First-principles data

At the SCAN level, Mg3Se2Te [I-4m2, tetragonal] shows an enthalpy of formation of -1.28 eV/atom.
According to DFT (LDA), L10 VPt has an enthalpy of formation of -0.57 eV/atom.
At the hybrid DFT (HSE06) level, LaRuC2 [Amm2] (remark: doubtful: it includes the strain energy of another functional's geometry) shows an enthalpy of formation of -0.24 eV/atom.
According to DFT (r2SCAN), MnFePtAl [F-43m, cubic] has an enthalpy of formation of -0.48 eV/atom.
At the SevenNet-l3i5 (machine-learned potential) level, KNa2POS3 [Cm, monoclinic] shows an enthalpy of formation of -1.26 eV/atom.
At the AM05 level, Ti2VSn [Ama2] (remark: doubtful: it includes the strain energy of another functional's geometry) shows an enthalpy of formation of -0.24 eV/atom.
At the hybrid DFT (HSE06) level, Ag2HgGeSe2Te2 [Fmm2] (remark: doubtful: it includes the strain energy of another functional's geometry) shows an enthalpy of formation of -0.23 eV/atom.
At the DFT (r2SCAN) level, HgCdSSe [Pmm2, orthorhombic] shows an enthalpy of formation of -0.49 eV/atom.
According to vdW-DF3-opt2, In4TeSeS2 [R3m] has an enthalpy of formation of -0.47 eV/atom.
At the DFT (r2SCAN) level, ScCuOTe [P4/nmm, tetragonal] shows an enthalpy of formation of -1.86 eV/atom.
At the MACE-MPA-0 (machine-learned potential) level, Ti2CuNi3Al2 [P-4m2, tetragonal] shows an enthalpy of formation of -0.54 eV/atom.
According to vdW-DF, ZrTi3N2 [Amm2, orthorhombic] has an enthalpy of formation of -1.41 eV/atom.
At the hybrid DFT (HSE06) level, AlNbPt2 [P4/mmm, tetragonal] shows an enthalpy of formation of -0.97 eV/atom.
At the PBEsol+D3(BJ) level, NaLaS2 [R-3m] shows an enthalpy of formation of -1.98 eV/atom.
At the WC level, TaIr2Ga [I4/mmm, tetragonal] (remark: doubtful: it includes the strain energy of another functional's geometry) shows an enthalpy of formation of -0.58 eV/atom.
According to DFT (PBEsol), Au2CdSiTe4 [I-42m, tetragonal] has an enthalpy of formation of -0.07 eV/atom.